Calculated properties

r2SCAN+U run on CsNp2F7 [Amm2] finished: E_form = -3.86 eV atom⁻¹
r2SCAN run on Co2NbIn [Fm-3m] finished: E_form = -0.13 eV atom⁻¹
r2SCAN run on Ag4MgF6 [P4/mnc] finished: E_form = -1.82 eV atom⁻¹
r2SCAN run on Ag3SbSe3 [P2_1/c] finished: E_form = -0.20 eV atom⁻¹
r2SCAN run on NaAmW2O8 [I-4] finished: E_form = -2.61 eV atom⁻¹
r2SCAN+rVV10 run on Li2BaTiSe4 [I-42m] finished: E_form = -1.61 eV atom⁻¹
r2SCAN run on TiVGeC [P-6m2] finished: E_form = -0.70 eV atom⁻¹
r2SCAN+rVV10 run on C14H18Cl2N2S2 [P21/c] finished: E_form = -0.14 eV atom⁻¹
r2SCAN+rVV10 run on Cs4PbCd3Cl12 [Im-3m] finished: E_form = -1.85 eV atom⁻¹
r2SCAN run on Li3US4 [P2/c] finished: E_form = -1.60 eV atom⁻¹
r2SCAN+rVV10 run on C20H24F6N6O2Si [P-1] finished: E_form = -0.56 eV atom⁻¹
r2SCAN run on V2CoPd [P4/mmm] finished: E_form = -0.15 eV atom⁻¹
r2SCAN+rVV10 run on SrCuScTe3 [P2_1/m] finished: E_form = -1.30 eV atom⁻¹
r2SCAN+rVV10 run on C12HNF10 [C2] finished: E_form = -0.77 eV atom⁻¹
r2SCAN run on RaBiPtO6 [P312] finished: E_form = -1.29 eV atom⁻¹
r2SCAN run on PdBi [Cmc21] finished: E_form = -0.26 eV atom⁻¹
r2SCAN+U run on TlCeCu2F8 [I422] finished: E_form = -2.72 eV atom⁻¹
r2SCAN run on BaSrAuGe3 [Fmmm] finished: E_form = -0.71 eV atom⁻¹
r2SCAN+U run on MgMn2Fe2(PO4)4 [Pm] finished: E_form = -2.34 eV atom⁻¹
r2SCAN run on Ca3Au7Sn2Ge2 [Imm2] finished: E_form = -0.55 eV atom⁻¹
r2SCAN+rVV10 run on C18H15BrO3 [P-1] finished: E_form = -0.15 eV atom⁻¹
r2SCAN+rVV10 run on RbSrSbCl6 [P312] finished: E_form = -1.93 eV atom⁻¹
r2SCAN+rVV10 run on La5Bi3 [P6_3/mcm] finished: E_form = -1.01 eV atom⁻¹
r2SCAN+rVV10 run on Sn2AsTe [R-3m] finished: E_form = -0.15 eV atom⁻¹